The N interstitial in α-Al2O3 (space group R-3c, #167) (charge 0, C1 symmetry, further mode above the host's phonon bands: the only one, largest on an Al with 6 O as neighbours) was studied in DFT-r2SCAN, where its ν_harm equals 917 cm^-1.

Within rev-vdW-DF2, the band of the wag of BH2 bonded to Ge and Si (one mode per cell) at the reacting site after the step BH3(g) + H* → BH2* + H2(g) (at a surface Ge atom next to Si) on Si(001)(2×1)-H (2.4 nm² supercell) (remark: the product may have lower forms) is found to have a ν̃_harm of 778 cm^-1.

The band of the Si-O stretch of OH bonded to Si (mixed with the motion of the slab's own bonds; 3 modes per cell) at the reacting site before the step O-H* + SiH3(NiPr2) → O-SiH3* + HNiPr2 on a-SiO2 (4.1 OH/nm²) (1.5 nm² supercell) was studied in DFT-PBEsol (remark: such values missed their lab check in r2SCAN+rVV10; one small patch, and a learned potential made the glass), where its ω_harm (intensity-weighted mean) equals 956 cm^-1.

A loss peak (mostly the O-H stretch of hydrogen-bonded OH bonded to two Hf; the higher in wavenumber of 2 such) in the infrared difference spectrum (after less before, reacting groups only, field normal to the surface, 20 cm-1 line width) of the step (O)2HfCl2* + H2O → (O)2HfCl(OH)* + HCl (earlier: HfCl4 binds at O-H and loses Cl as HCl, then the grafted group loses Cl as HCl to another O-H) on hydroxylated monoclinic HfO2(-111), with 2.3 terminal OH and 2.3 bridging OH per nm² (1.3 nm² cell) was studied in r²SCAN+rVV10 (remark: such values missed their lab check in r2SCAN+rVV10; the product may have lower forms), where its ν̃_harm equals 3471 cm^-1.

The band of the Ga-F stretch of F bonded to Ga (3 modes per cell) on GaN(0001), with three F for every four top Ga atoms (1.0 nm² supercell) was studied in DFT-PBEsol (remark: the slab has an unscreened polarization field), where its ω_harm (intensity-weighted mean) equals 641 cm^-1.

Within HSE06 at r²SCAN's lattice, a Ge–H defect pair (Ge_Si–H_i) in beta-Si3N4 (space group P63/m, #176) (charge +1, C1 symmetry, local vibrational mode: the 2nd highest of 4, a bend or wag of H across its bond to N) is found to have a ν_harm of 1401 cm^-1.

Mg on Si's site next to interstitial C in 4H-SiC (space group P63mc) (4H polytype, charge -2, Cs symmetry, local vibrational mode: the highest of 3, mainly a stretch of C-C) was studied in HSE06 at r²SCAN's lattice, where its ν_harm equals 1649 cm^-1.